Calculated properties

According to r²SCAN+U ΔSCF, scaled to measurement, cubic SnCa6O8 in Fm-3m has an estimated energy of Ce³⁺'s lowest 4f-5d absorption of 2.67 eV.
At the r²SCAN+U ΔSCF, scaled to measurement level, K2CaH4 in I4/mmm shows an estimated energy of Ce³⁺'s lowest 4f-5d absorption of 2.08 eV.
According to r²SCAN+U ΔSCF, scaled to measurement, triclinic Gd3NCl6 in P-1 has an estimated energy of Ce³⁺'s lowest 4f-5d absorption of 3.02 eV.
According to r²SCAN+U ΔSCF, scaled to measurement, monoclinic GdB2O4F in P21/c has an estimated energy of Ce³⁺'s lowest 4f-5d absorption of 3.70 eV.